First-principles data

Cu<sub>2</sub>C<sub>2</sub>N<sub>2</sub>SeS (Pm)
functional: PBEsol+U
remark: doubtful: it includes the strain energy of another functional's geometry
energy of mixing ΔE<sub>mix</sub> (reference states: CuCNS and CuCNSe, both in space group R3m): 1.695 meV per atom

Mo4GaGeC2 (P-6m2), (11-20) surface, 6.2 Å film
functional: HISS
work function φ: 4.1 eV

ZrNbSn<sub>2</sub>Te<sub>7</sub>Se (Pm)
functional: DFT (LDA)
N(E) within ~0.4 eV of E<sub>F</sub>: 0.456 states/eV per atom

NbMoSe<sub>4</sub> (C2/m), nanosheet, 1-layer-thick film
functional: PET-OMat-S (machine-learned potential)
remark: doubtful: it includes the strain energy of another functional's geometry
formation energy: -0.8 eV/atom

CuHg2BSe3S (P1)
functional: DFT (r2SCAN)
cell volume per atom: 22 A^3/atom

ZrPt7Si2 (I4/mmm), (100) surface, 7.9 Å film
functional: optPBE-vdW
N(E) within ~0.2 eV of E<sub>F</sub>: 0.455 states/eV per atom

(11-20) Mo<sub>2</sub>GaC surface (R3m), thickness t = 4.5 Å
functional: hybrid DFT (HSE06)
remark: doubtful: it includes the strain energy of another functional's geometry
E<sub>surf</sub>: 2.4 J m⁻²

RbMgCrBr<sub>6</sub> (P312)
functional: DFT (r2SCAN)
net magnetization: 0.3 μB/atom

HfPdSi (P21/m), (010) surface, 5.8 Å film
functional: DFT (PBEsol)
work function φ: 4.4 eV

CaCu<sub>2</sub>Ge (P6<sub>3</sub>/mmc)
functional: vdW-DF3-opt1
N(E) within ~0.4 eV of E<sub>F</sub>: 0.370 states/eV per atom

ZnMoO<sub>4</sub> (zinc molybdate) (P2/c), (001) slab, thickness t = 9.7 Å
functional: DFT (LDA)
theoretical band-gap energy: 2.9 eV
lab value: bulk ZnMoO4 (wolframite, P2/c): band gap = 3.22 eV

Mg3Y3LuCo2 (Pm)
functional: hybrid DFT (HSE06)
formation energy: 0.0 eV/atom

(110) IrRhIn<sub>2</sub> surface (Fm-3m), thickness t = 11.3 Å
functional: r2SCAN+SOC
work function φ: 4.8 eV

BaCuAgO<sub>2</sub> (C2/c)
functional: SevenNet-0 (machine-learned potential)
bulk modulus K: 60 GPa

Zr<sub>2</sub>Pd<sub>2</sub>InSb (I-42d)
functional: DFT (PBEsol)
cell volume per atom: 21 A^3/atom

CaCdI4 (C2/m), neutral I-on-Ca antisite, 36-atom cell, from the pure elements
functional: rVV10
formation enthalpy: 6.0 eV

Zr3Ir (I-42m), (101) surface, 12.5 Å film
functional: HISS
work function φ: 3.8 eV

(001) LiBiF<sub>4</sub> surface (I4<sub>1</sub>/a), thickness t = 8.4 Å
functional: hybrid DFT (HSE06)
mean nearest-neighbour (NN) spacing: 1.969 angstrom
separation of the film's two opposite outermost atomic planes: 7.265 angstrom
min. internuclear distance: 1.851 angstrom

Mo<sub>6</sub>PtAg (Pm-3), neutral Ag antisite on the Pt site (AgPt), periodic cell with 32 atoms
functional: DFT (PBEsol)
N(E) within ~0.4 eV of E<sub>F</sub>: 0.867 states/eV per atom

ZrCoZn (P31m)
functional: DFT (r2SCAN)
cell parameter a: 6.861 angstrom
cell length c: 3.348 angstrom

(100) La<sub>4</sub>In<sub>2</sub>O surface (I4/mmm), thickness t = 12.2 Å
functional: DFT (r2SCAN)
theoretical band-gap energy: 0.0 eV

Au3Sn2 (Fdd2), (010) surface, 7.0 Å film
functional: DFT (PBEsol)
E<sub>surf</sub>: 0.7 J m⁻²

(110) Ru<sub>2</sub>Pt<sub>2</sub>NiAl<sub>5</sub> surface (P4/mmm), thickness t = 8.6 Å
functional: hybrid DFT (HSE06)
N(E) within ~0.2 eV of E<sub>F</sub>: 0.249 states/eV per atom

InGa4As2Sb3 (R3m), (11-20) surface, 8.5 Å film
functional: DFT (r2SCAN)
IP: 4.9 eV

(11-20) In<sub>5</sub>Te<sub>2</sub>SeS<sub>2</sub> surface (R-3m), thickness t = 8.3 Å
functional: HSE03
remark: doubtful: it includes the strain energy of another functional's geometry
E<sub>surf</sub>: 0.2 J m⁻²

(110) RhPt<sub>4</sub>Al<sub>5</sub> surface (P4/m), thickness t = 4.8 Å
functional: DFT (r2SCAN)
E<sub>surf</sub>: 1.8 J m⁻²

Ba<sub>3</sub>MoO<sub>6</sub> (R-3), F-on-O substitution (FO) (site 1 of 2), substituted fraction x = 1/24
functional: DFT (r2SCAN)
substitution energy E<sub>sub</sub>: -0.9 eV

ilmenite-type zinc metatitanate (R-3), Co-on-Zn substitution (CoZn), substituted fraction x = 1/8
functional: SCAN
net spin magnetic moment per cell: 3 μB
largest local magnetic moment (spin contribution): 2.664 μB

(100) Sn<sub>2</sub>HgS<sub>3</sub> surface (I4/mmm), thickness t = 5.9 Å
functional: HSE03+SOC
theoretical band-gap energy: 0.0 eV

GdLuO3 (Pnma), (001) surface, 8.4 Å film
functional: hybrid DFT (HSE06)
largest local magnetic moment (spin contribution): 6.949 μB

RbNa<sub>2</sub>ReO<sub>4</sub> (I-4)
functional: SCAN+rVV10
formation energy: -1.8 eV/atom

Fr3Cu3As2 (R-3m), S substituting for As, 1 in 8
functional: r2SCAN+D3(BJ)
remark: doubtful
substitution energy E<sub>sub</sub>: -0.4 eV